Simulation summary

r2SCAN run on glassy InGaZnO4, O atom (bonded to 2 Ga and 1 Zn; 2.81 Å from the defect) at an O vacancy holding one H (charge +1; as H on metal; the missing O was bonded to 1 In and 3 Ga; nearest metals Ga at 2.0 Å, Ga at 2.3 Å, Ga at 2.4 Å, In at 2.5 Å and Ga at 3.7 Å) (remark: not checked against measurements; a learned potential made the glass; without the cell's charged background, about 0.2 eV higher per unit of positive charge; with the core hole its sign may differ) finished: initial-state O 1s binding-energy shift (relative to its element's mean in the defect-free film) = 0.06 eV, initial-state O 1s binding-energy shift (relative to the same atom without the defect) = 0.07 eV